RPBE gives rhombohedral RbBe$_{2}$ScAl$_{6}$V$_{2}$O$_{18}$ [R-3m, no. 166] (compare: mixture) a DFT-RPBE band gap energy E$_{g}$ of 2.66 eV.

RPBE predicts that rhombohedral CaCoSc$_{2}$SbI$_{4}$ [R3m, no. 160] (compare: mixture) has a DFT-RPBE band gap energy E$_{g}$ of 0.79 eV.

RPBE predicts that Sc2Os [I4/mmm] (compare: mixture) has a DFT-RPBE band gap energy E$_{g}$ of 0.00 eV.

RPBE predicts that cubic TaRu$_{3}$C [Pm-3m, no. 221] (compare: mixture) has a DFT-RPBE band gap energy E$_{g}$ of 0.00 eV.

RPBE gives orthorhombic Pt$_{3}$Sn$_{2}$ [Cmcm, no. 63] (compare: mixture) a DFT-RPBE band gap energy E$_{g}$ of 0.00 eV.

RPBE gives rhombohedral Ca$_{6}$Zn$_{2}$As$_{2}$Se$_{5}$ [R-3m, no. 166] (compare: mixture) a DFT-RPBE band gap energy E$_{g}$ of 0.69 eV.

RPBE predicts that V36Au12C25 [P31m] (compare: mixture) has a DFT-RPBE band gap energy E$_{g}$ of 0.00 eV.

RPBE gives hexagonal Mn$_{2}$InN [P6$_{3}$/mmc, no. 194] (compare: mixture) a DFT-RPBE band gap energy E$_{g}$ of 0.00 eV.

RPBE predicts that hexagonal LuPt$_{2}$In [P6$_{3}$/mmc, no. 194] (compare: mixture) has a DFT-RPBE band gap energy E$_{g}$ of 0.00 eV.

RPBE predicts that LiRh3Ga2 [P-3m1] (compare: mixture) has a DFT-RPBE band gap energy E$_{g}$ of 0.00 eV.

RPBE gives tetragonal BaNiGeO [P4/nmm, no. 129] (compare: mixture) a DFT-RPBE band gap energy E$_{g}$ of 0.00 eV.

RPBE predicts that triclinic Pd$_{15}$CuBeBi$_{7}$ [P1, no. 1] (compare: mixture) has a DFT-RPBE band gap energy E$_{g}$ of 0.00 eV.

RPBE predicts that B2 NiGa [Pm-3m, no. 221] (compare: structure) has a DFT-RPBE band gap energy E$_{g}$ of 0.00 eV.

RPBE gives tetragonal BaMgIr [P4/nmm, no. 129] (compare: mixture) a DFT-RPBE band gap energy E$_{g}$ of 0.00 eV.

RPBE predicts that monoclinic Al$_{2}$Si$_{2}$O$_{7}$ [P2$_{1}$/c, no. 14] (compare: mixture) has a DFT-RPBE band gap energy E$_{g}$ of 4.75 eV.